DFT results

According to optB88-vdW, a (110)-oriented Rh2ZnGe surface in Fm-3m (8.4 Å thick layer) (remark: doubtful: it includes the strain energy of another functional's geometry) has a surface energy per unit area of 1.2 J/m2.
At the BEEF-vdW level, the (11-20) surface of Ti2N in P-31m (10.2 Å film) (remark: doubtful: it includes the strain energy of another functional's geometry) shows a surface energy per unit area of 2.5 J/m2.